First-principles data

SiOCH, modeled as methylated amorphous SiO2 with 2.8 Si-CH3 and 1.4 OH per nm², Mo(CO)6 adsorbed, cell footprint 1.45 nm² / transition-state theory on optB88-vdW//r2SCAN+rVV10 (remark: not checked against measurements; one patch of a glass that a learned potential made; the slab may have a lower form) / Arrhenius activation energy of molecular desorption (250 °C): 0.64 eV / log10 of the rate constant of molecular desorption in s⁻¹ (150 °C): 9.2 / log10 of the rate constant of molecular desorption in s⁻¹ (250 °C): 10.7 / log10 of the rate constant of molecular desorption in s⁻¹ (350 °C): 11.7 / log10 of the rate constant of molecular desorption in s⁻¹ (450 °C): 12.4